[MACE-MPA-0 (machine-learned potential)] AlAs6Ga3In2 in Cm: enthalpy of mixing ΔH_mix from the Cm end members InGaAs2 and AlGaAs2 = 8.660 meV/atom